First-principles data

r2SCAN meta-GGA run on Y₂Ag₂Al₃ in Cmcm, no. 63 finished: worst-axis resistivity scaling figure of merit ρ0 × λ = 24.2 ×10⁻¹⁶ Ω m²